With DFT-PBE, we obtain for PtSnSe (R3) a crystal density of 10.12 g/cm³, a ΔE vs. competing phases of -80 meV atom⁻¹ and an E<sub>coh</sub> per atom of 4.34 eV atom⁻¹.
Calculations on double perovskite Ba<sub>2</sub>YbRuO<sub>6</sub> with DFT (r2SCAN) yield a crystal density of 7.51 g/cm³, a ΔE vs. competing phases of -81 meV atom⁻¹ and an E<sub>coh</sub> per atom of 5.60 eV atom⁻¹.
With DFT (r2SCAN), we obtain for Ca<sub>9</sub>Cu<sub>7</sub>Ag<sub>2</sub> (Pmmm) a crystal density of 3.54 g/cm³, a ΔE vs. competing phases of 63 meV atom⁻¹, an E<sub>coh</sub> per atom of 2.96 eV atom⁻¹ and a density of states at the Fermi level of 0.48 per eV per atom.
With DFT (r2SCAN), we obtain for NaAgMnI<sub>4</sub> (I-4) a crystal density of 4.10 g/cm³, a ΔE vs. competing phases of 31 meV atom⁻¹ and an E<sub>coh</sub> per atom of 2.58 eV atom⁻¹.
With DFT-PBE, we obtain for LuCo2P (Cmcm) a crystal density of 9.45 g/cm³, an E<sub>coh</sub> per atom of 5.24 eV atom⁻¹ and a density of states at the Fermi level of 0.70 per eV per atom.
With r²SCAN+rVV10, we obtain for Cs<sub>2</sub>PbHgCl<sub>6</sub> (P2<sub>1</sub>/c) a crystal density of 4.59 g/cm³, a ΔE vs. competing phases of 10 meV atom⁻¹ and an E<sub>coh</sub> per atom of 2.99 eV atom⁻¹.
With DFT (r2SCAN), we obtain for Zr<sub>5</sub>GaGe<sub>3</sub> (P6<sub>3</sub>/mcm) a crystal density of 7.22 g/cm³, an E<sub>coh</sub> per atom of 5.60 eV atom⁻¹ and a density of states at the Fermi level of 0.55 per eV per atom.
Calculations on YThB4 (P6/mmm) with DFT (r2SCAN) yield a crystal density of 7.84 g/cm³, a ΔE vs. competing phases of 36 meV atom⁻¹, an E<sub>coh</sub> per atom of 6.36 eV atom⁻¹ and a density of states at the Fermi level of 0.21 per eV per atom.